Crystal & Symmetry & Case & Method & Work function [eV] \\
\hline
Pd3Ag6Au2 & P-1 & (021) surface & r2SCAN meta-GGA & 4.69 \\